Computed values

## V4SeS8I4 in P4/nmm, bands: pbesol
GGA-PBEsol results
width W of the frontier d bands: 0.70 eV
strongest hopping in the frontier d bands: 0.114 eV
spread of the frontier d orbitals' levels: 0.00 eV